NiCl2* → NiCl* + Cl* on the Si-terminated NiSi2(111) surface; harmonic transition-state theory on optB88-vdW//rev-vdW-DF2 (remark: the same calculation in rev-vdW-DF2 missed its lab check on barriers; it probably has a faster way to split); log10 of the forward rate constant in s⁻¹ (200 °C) 11.4; log10 of the forward rate constant in s⁻¹ (300 °C) 11.5; log10 of the forward rate constant in s⁻¹ (400 °C) 11.6; log10 of the backward rate constant in s⁻¹ (300 °C, per site at unit coverages) 4.7; log10 of the reaction probability per collision from the gas (300 °C) 0.0
HCHO* → HCO* + H* on Ir(111) precovered with 3.9 CH/nm², simulation cell of 1.03 nm² in the surface plane; harmonic transition-state theory on optB88-vdW//rev-vdW-DF2 (remark: the same calculation in rev-vdW-DF2 missed its lab check on clean surfaces' barriers; the saddle is mainly another motion than the bond's breaking); log10 of the forward rate constant in s⁻¹ (200 °C) 11.3; log10 of the forward rate constant in s⁻¹ (300 °C) 11.5; log10 of the forward rate constant in s⁻¹ (400 °C) 11.7; log10 of the backward rate constant in s⁻¹ (300 °C, per site at unit coverages) 5.6
Ti(NH)I3(a) → TiI3(a) + NH(a), TiN(100), N/Ti termination; harmonic transition-state theory on RPBE//rev-vdW-DF2; log10 of the forward rate constant in s⁻¹ (200 °C) -13.5; log10 of the forward rate constant in s⁻¹ (300 °C) -8.8; log10 of the forward rate constant in s⁻¹ (400 °C) -5.5; log10 of the backward rate constant in s⁻¹ (300 °C, per site at unit coverages) 4.7
the reaction CH2CHCHCH2* → CH2CHCCH2* + H* on Mo(110); harmonic transition-state theory on RPBE//rev-vdW-DF2; log10 of the forward rate constant in s⁻¹ (200 °C) 10.3; log10 of the forward rate constant in s⁻¹ (300 °C) 10.8; log10 of the forward rate constant in s⁻¹ (400 °C) 11.2; log10 of the backward rate constant in s⁻¹ (300 °C, per site at unit coverages) 5.2; log10 of the reaction probability per collision from the gas (300 °C) 0.0